First-principles data

| Crystal | Symmetry | System | Method | Result |
|---|---|---|---|---|
| Pd2Te | I4/mmm | - | PBEsol+DMFT | computed E_g 0.00 eV |
| Ge3As2P | C2/m | - | MACE-MPA-0+D3(BJ) (machine-learned potential) | heat of formation -0.02 eV/atom |
| TaRuCoAl | F-43m | - | r2SCAN | density of states N(E) averaged over approximately E_F ± 0.4 eV 0.344 states/eV per atom; spin polarization near E_F 96.71 %; largest on-site spin moment 1.165 μ_B |
| HfTaSi (001) | I4/mmm | 14.5 Å thick | MACE-MPA-0 (machine-learned potential) | surface energy 1.78 J/m2 |